Calculated properties

* SnGe9 (space group Cm), Si substituting for Ge (site 8 of 9), 1 in 27: GGA-PBEsol lattice constant a 7.051 Å, lattice constant b 4.071 Å, c-axis length 16.82 Å, avg. dopant–NN distance (4 neighbors) 2.433 Å, change in average atomic volume -0.471 %
* ScBi2SbTe6, Ga substituting for Bi (site 2 of 2) in a sheet, 1 in 4: GGA-PBEsol lattice constant a 4.207 Å, lattice constant b 7.339 Å, distance between the outermost atomic planes 7.507 Å, avg. dopant–NN distance (6 neighbors) 3.088 Å, relative change in area per atom -1.885 %